Simulation summary

Ge2SiN4 (I-42d), Ga substituting for Ge, 1 in 8 by SevenNet-l3i5 (machine-learned potential) -> substitution energy E_sub 0.26 eV
trigonal Ti₃CN₂ (P3̄m1), substitutional Hf impurity at the Ti site (next to 3 C and 3 N), 1 out of 12 by TPSS (remark: doubtful: it includes the strain energy of another functional's geometry) -> substitution energy E_sub 0.13 eV
orthorhombic TaNb₂C₃ (Immm), substitutional Bi impurity at the Ta site, +2% (001) biaxial strain ({110} of the parent cubic lattice), 1 out of 5 replaced by PET-OMAD-S (machine-learned potential) -> substitution energy E_sub 7.15 eV
trigonal PbSiC₂ (P3m1), substitutional Al impurity at the Si site (site 2 of 3), 1 out of 9 by PBE (remark: doubtful: it includes the strain energy of another functional's geometry) -> substitution energy E_sub -0.01 eV
triclinic MnIrB₂P₂ (P1), substitutional S impurity at the B site (6-fold site), 1 out of 12 by r2SCAN (remark: doubtful: it includes the strain energy of another functional's geometry) -> substitution energy E_sub -1.58 eV
trigonal Te (P3₁21), substitutional Sb, 1 out of 27 by PBE -> substitution energy E_sub 0.01 eV
CsCl-type SiRu (Pm3̄m), substitutional Hf impurity at the Si site, 1 out of 16 by PBEsol (remark: doubtful: it includes the strain energy of another functional's geometry) -> substitution energy E_sub 0.06 eV
SnSi11 (P3m1), P substituting for Si (site 7 of 11), 1 in 44 by LAK (remark: doubtful: it includes the strain energy of another functional's geometry) -> substitution energy E_sub 0.57 eV